According to HSE06, as a correction to r²SCAN+rVV10, KBi(BO3)2(0001) (space group R-3, #148) has an ionisation energy by HSE06 of 5.50 eV. At the HSE06, as a correction to r²SCAN+rVV10 level, Li2ZnSiS4(010) (space group Pmn21, #31) (atoms: as cut) shows an ionisation energy by HSE06 of 5.72 eV and an electron affinity by HSE06 of 1.57 eV. At the HSE06, as a correction to r²SCAN+rVV10 level, Zn3Ga8O3N8HF(010) (space group Pmn21, #31) (remark: the crystal distorts in a learned potential) shows an ionisation energy by HSE06 of 7.36 eV and an electron affinity by HSE06 at the most stable face of 4.95 eV. According to HSE06, as a correction to r²SCAN+rVV10, Lu2BiInS6(001) (space group C2/m, #12) has an ionisation energy by HSE06 of 7.01 eV and an electron affinity by HSE06 of 4.51 eV. At the HSE06, as a correction to r²SCAN+rVV10 level, BeGa2O4(0001) (space group R-3, #148) (remark: about 0.7 eV more on a face of like energy) shows an ionisation energy by HSE06 of 8.01 eV and an electron affinity by HSE06 at the most stable face of 2.97 eV. According to HSE06, as a correction to r²SCAN+rVV10, Sc4Cr5MoO24(010) (space group Cmm2, #35) has an ionisation energy by HSE06 of 9.75 eV and an electron affinity by HSE06 at the most stable face of 6.57 eV. According to HSE06, as a correction to r²SCAN+rVV10, the (010) surface of WO3 (space group Pnma) has an ionisation energy by HSE06 of 9.75 eV and an electron affinity by HSE06 at the most stable face of 7.06 eV. When WO3 (P21/c) is measured, the electron affinity is 6.4 eV. At the HSE06, as a correction to r²SCAN+rVV10 level, GeSi2O6(001) (space group C2, #5) (against: CdTe) shows an ionisation energy by HSE06 of 9.75 eV and an electron affinity by HSE06 of 2.94 eV. At the HSE06, as a correction to r²SCAN+rVV10 level, Li2VF6(20-1) (space group C2/m, #12) shows an ionisation energy by HSE06 of 9.13 eV and an electron affinity by HSE06 at the most stable face of 5.86 eV. According to HSE06, as a correction to r²SCAN+rVV10, Li2ZnGeSe2S2(010) (space group Pmn21, #31) (against: water) has an ionisation energy by HSE06 of 6.25 eV and an electron affinity by HSE06 of 3.19 eV. According to HSE06, as a correction to r²SCAN+rVV10, Cr2HfO8(0001) (space group P-3m1, #164) has an ionisation energy by HSE06 of 9.55 eV and an electron affinity by HSE06 of 6.15 eV. At the HSE06, as a correction to r²SCAN+U+rVV10 level, LiMoF7(100) (space group P213, #198) shows an ionisation energy by HSE06 of 11.40 eV and an electron affinity by HSE06 at the most stable face of 6.29 eV. According to HSE06, with the vacuum from r²SCAN+rVV10, the (001) surface of stannite Cu2CdSiTe4 (space group I-42m) (against: TiO2) has an ionisation energy by HSE06 of 4.93 eV and an electron affinity by HSE06 of 3.64 eV. According to HSE06, as a correction to r²SCAN+rVV10, Na2VCl6(0001) (space group R-3, #148) has an ionisation energy by HSE06 of 8.47 eV and an electron affinity by HSE06 at the most stable face of 6.08 eV. At the HSE06, as a correction to r²SCAN+rVV10 level, the (001) surface of LiBaTeF (space group P4/nmm) (remark: a learned potential puts a cut that couldn't be used 0.08 J/m² lower) shows an ionisation energy by HSE06 of 3.73 eV and an electron affinity by HSE06 of 0.34 eV. At the HSE06, as a correction to r²SCAN+rVV10 level, CsRbLiGaAs2(100) (space group Pbcm, #57) (remark: about 0.5 eV more on a face of like energy) shows an ionisation energy by HSE06 of 1.48 eV and an electron affinity by HSE06 at the most stable face of -0.27 eV. At the HSE06, as a correction to r²SCAN+rVV10 level, ordered AlAs0.5P0.5(100) (space group Pna21, #33) (against: water) shows an ionisation energy by HSE06 of 5.91 eV and an electron affinity by HSE06 of 3.39 eV. According to HSE06, as a correction to r²SCAN+rVV10, silicon carbide(11-20) (space group R3m, #160) has an ionisation energy by HSE06 of 6.28 eV and an electron affinity by HSE06 of 3.41 eV. In the lab, SiC (4H, P63mc) shows an electron affinity of 3.17 eV. In the lab, SiC (phase not stated) shows an ionisation energy of 6.5 eV (approximate value). According to HSE06, as a correction to r²SCAN+rVV10, the (100) surface of CsSi (space group C2/c) has an ionisation energy by HSE06 of 2.36 eV and an electron affinity by HSE06 of 0.24 eV. At the HSE06, as a correction to r²SCAN+rVV10 level, ScAl7P8(10-10) (space group P3m1, #156) (against: water) (remark: about 0.5 eV less on a face of like energy) shows an ionisation energy by HSE06 of 6.37 eV and an electron affinity by HSE06 of 3.81 eV. According to HSE06, as a correction to r²SCAN+U+rVV10, WSiO5(001) (space group P4/n, #85) has an ionisation energy by HSE06 of 9.93 eV and an electron affinity by HSE06 at the most stable face of 5.12 eV. According to HSE06, as a correction to r²SCAN+U+rVV10, Ni2GeTc2TeO14(0001) (space group P-31c, #163) has an ionisation energy by HSE06 of 9.72 eV and an electron affinity by HSE06 at the most stable face of 5.40 eV. According to HSE06, as a correction to r²SCAN+rVV10, BiInF8(010) (space group Cmmm, #65) has an ionisation energy by HSE06 of 11.45 eV and an electron affinity by HSE06 at the most stable face of 8.36 eV. According to HSE06, as a correction to r²SCAN+rVV10, the (0001) surface of Zn2Ni(BF4)2F6 (space group P-3) has an ionisation energy by HSE06 of 12.45 eV and an electron affinity by HSE06 of 9.01 eV. At the HSE06, as a correction to r²SCAN+rVV10 level, CsLuZn2Te4(01-12) (space group P-3m1, #164) shows an ionisation energy by HSE06 of 4.57 eV and an electron affinity by HSE06 at the most stable face of 2.81 eV. According to HSE06, as a correction to r²SCAN+rVV10, the (010) surface of AlP (space group Pbam) (against: water) has an ionisation energy by HSE06 of 6.15 eV and an electron affinity by HSE06 of 3.54 eV. According to HSE06, as a correction to r²SCAN+rVV10, orthorhombic silver gallium sulfide(010) has an ionisation energy by HSE06 of 6.58 eV and an electron affinity by HSE06 at the most stable face of 4.09 eV. At the HSE06, as a correction to r²SCAN level, CaAlGeN3(010) (space group Cc, #9) shows an ionisation energy by HSE06 of 5.74 eV and an electron affinity by HSE06 of 1.10 eV. According to HSE06, as a correction to r²SCAN+U+rVV10, Ni3Mo4O15(001) (space group P-1, #2) has an ionisation energy by HSE06 of 9.33 eV and an electron affinity by HSE06 of 5.96 eV. According to HSE06, as a correction to r²SCAN+rVV10, vanadium(III) sulfide(10-1) (space group P21/m, #11) has an ionisation energy by HSE06 of 5.88 eV and an electron affinity by HSE06 at the most stable face of 4.85 eV. According to HSE06, as a correction to r²SCAN+rVV10, the (001) surface of Bi2O(SeO3)2 (space group P-1) has an ionisation energy by HSE06 of 6.92 eV and an electron affinity by HSE06 at the most stable face of 2.86 eV. According to HSE06, as a correction to r²SCAN, Y2MgZrO6(11-2) (space group P21/c, #14) (against: GaAs) (remark: about 0.5 eV less on a face of like energy) has an ionisation energy by HSE06 of 7.78 eV and an electron affinity by HSE06 of 1.54 eV.